First-principles data

VNiP (P-62m), substitutional Se impurity at the P site (Se_P) (3-fold site), 1 in 9
functional: LDA
remark: doubtful: it includes the strain energy of another functional's geometry
substitution energy: 1.95 eV

UAu2Al2 (Cmme), substitutional La impurity at the U site (LaU), 1 in 6
functional: PET-OMat-S (machine-learned potential)
remark: not the ground state; doubtful
substitution energy: -2.10 eV